{"formula": "AlTaO₄", "sg": "#65", "experiment": "AlTaO4 (alumotantite, Pbcn): density 7.47 g/cm³", "xc": "r²SCAN", "shear modulus [GPa]": 134, "Young's modulus [GPa]": 338, "Poisson ratio": 0.26, "density [g/cm³]": 7.29, "hydrostatic bulk modulus [GPa]": 231, "universal anisotropy index": 1.4}
{"formula": "IrPdCuGa", "sg": "F-43m", "xc": "r²SCAN", "reflectance (450 nm) [%]": 54, "reflectance (550 nm) [%]": 52, "reflectance (633 nm) [%]": 55, "reflectance (650 nm) [%]": 55}
{"formula": "Y5ScAl6", "sg": "Immm", "xc": "r²SCAN", "volume [Å³ per atom]": 22.6}
{"formula": "NiZnAs", "sg": "F-43m", "xc": "r²SCAN", "elastic constant (C11) [GPa]": 150, "elastic constant (C12) [GPa]": 97.6, "elastic constant (C44) [GPa]": 35.7}
{"formula": "Mg₁₄CoMnO₁₆", "sg": "#47", "xc": "r²SCAN+U shifted to the HSE06 gap", "onset of direct absorption at 1 per μm [eV]": 4.91, "calculated onset above band gap [eV]": 1.23, "onset of direct absorption at 10 per μm [eV]": 5.11, "direct absorption at 589 nm [per μm]": 0.00, "efficiency of an ideal solar cell 0.5 μm thick by direct absorption [%]": 0.1}
{"formula": "Na₂MnCl₆", "sg": "#148", "xc": "r²SCAN+U+rVV10", "electron density of states mass [m_e]": 2.5, "effective density of conduction states at 300 K [per cm³]": 1e+20, "distance to the next conduction band of its spin [eV]": 0.27, "distance to the conduction bottom of the other spin [eV]": 1.88, "hole mass [m_e]": 1.7, "hole density of states mass [m_e]": 1.1}
{"formula": "K₃Y₂ScS₆", "sg": "#12", "xc": "r²SCAN+rVV10", "field gradient Vzz (Y) [×10²¹ V/m²]": 2.25, "field gradient's asymmetry (Y)": 0.01, "field gradient Vzz (Sc) [×10²¹ V/m²]": 0.30, "field gradient's asymmetry (Sc)": 0.06, "quadrupole coupling size (Sc) [MHz]": 1.61, "highest NQR line (Sc) [MHz]": 0.345}
{"formula": "YMnGe", "sg": "#62", "xc": "r²SCAN", "reflectance (450 nm) [%]": 43, "reflectance (550 nm) [%]": 47, "reflectance (633 nm) [%]": 48, "reflectance (650 nm) [%]": 48}